DFT results

- Ir deposition on the (111) face of Ir via thermal ALD half-cycles of Ir(acac)3 and H$_2$O, doses: 10 Pa for 2 s then 100 Pa for 10 s, with 5 s purges, acac: acetylacetonate: a mean-field microkinetic model on optB88-vdW//rev-vdW-DF2 (worse than guessing on published processes) (remark: this model missed its lab check; the model has no sink for the precursor's carbon, so any that stays limits growth; self-limited growth) net Ir growth per cycle (300 °C) 0.77 atoms/nm², net Ir growth per cycle (400 °C) 0.67 atoms/nm²